DFT results

When a Br dopant on an O site (Br_{O}) in rutile (titania) (12.5% Br doping) is calculated with DFT (r2SCAN), the net spin moment of the cell is 0.992 μB and the largest spin moment on one atom is 0.312 μB. We ran DFT (r2SCAN) on an Ag dopant on a Zn site (Ag_{Zn}) in Gd2ZnO4 (C2/m) (on 1 of 4 sublattice sites) and found that its net spin moment of the cell is 57 μB and its largest spin moment on one atom is 6.918 μB. When Bi substituting for Ti in TiS3 (P21/m) (1 in 8) is calculated with BEEF-vdW (remark: doubtful), the net spin moment of the cell is 0.418 μB and the largest spin moment on one atom is 0.034 μB. We ran DFT (PBEsol) on a Na dopant on a Pt site (Na_{Pt}) in LT-TiPtGe (on 1 of 8 sublattice sites) (remark: doubtful) and found that its net spin moment of the cell is 0.401 μB and its largest spin moment on one atom is 0.046 μB. When an Au dopant on a Be site (Au_{Be}) in behoite (BeH2O2) (on 1 of 8 sublattice sites) is calculated with DFT (LDA), the net spin moment of the cell is 1 μB and the largest spin moment on one atom is 0.444 μB. We ran DFT (PBEsol) on an In dopant on an Al site (In_{Al}) (next to 6 Al, 4 Co and 4 Cu) in CoNi2Cu2Al5 (P4mm) (on 1 of 20 sublattice sites) (remark: doubtful) and found that its net spin moment of the cell is 1.74 μB. When Ir substituting for Ta in Ba2BiTaO6 (R-3) (1 in 4) is calculated with r²SCAN+rVV10, the net spin moment of the cell is 2 μB and the largest spin moment on one atom is 1.018 μB. When a neutral Co vacancy in CrRu2Co (P4/mmm) (32-atom cell) is calculated with DFT (PBEsol) (remark: doubtful), the net spin moment of the cell is 0.923 μB. We ran SCAN+rVV10 on Ag substituting for Ca in CaLa2HfO6 (P21/c) (1 in 4) and found that its net spin moment of the cell is 1 μB and its largest spin moment on one atom is 0.459 μB. When a Pb dopant on a Li site (Pb_{Li}) (site 2 of 5) in Li4WO5 (P-1) (on 1 of 16 sublattice sites) is calculated with AM05 (remark: doubtful), the net spin moment of the cell is 0.498 μB and the largest spin moment on one atom is 0.097 μB. When Ce substituting for Sc in wolframite-type ScTaO4 (P2/c) (1 in 4) is calculated with vdW-DF-cx+U, the net spin moment of the cell is 1 μB and the largest spin moment on one atom is 0.978 μB. We ran Hartree-Fock on an Ag dopant on a Cd site (Ag_{Cd}) (site 2 of 3) in Cd3Zn4Te7 (R3m) (on 1 of 9 sublattice sites) (remark: doubtful) and found that its net spin moment of the cell is 0.000 μB and its largest spin moment on one atom is 0.000 μB. We ran DFT (PBEsol) on Pd substituting for Al in rhombohedral BiAlO3 (R3c) (1 in 8) and found that its net spin moment of the cell is 1 μB and its largest spin moment on one atom is 0.548 μB. When a Ca dopant on a Na site (Ca_{Na}) in NaLaOsH6 (F-43m) (on 1 of 8 sublattice sites) is calculated with MS-PBEl (remark: doubtful: the moment doesn't fit the electron count, so bands are partly filled on this k-mesh), the net spin moment of the cell is 0.778 μB and the largest spin moment on one atom is 0.044 μB. When a neutral Al vacancy (V_{Al}) (site 1 of 2) in ordered In0.2Al0.8N (Imm2) (50-atom simulation cell) is calculated with DFT (r2SCAN), the net spin moment of the cell is 3 μB and the largest spin moment on one atom is 0.543 μB. When Ta substituting for Ga in chalcopyrite CuGaS2 (I-42d) (1 in 8) is calculated with DFT (r2SCAN), the net spin moment of the cell is 2 μB and the largest spin moment on one atom is 1.185 μB.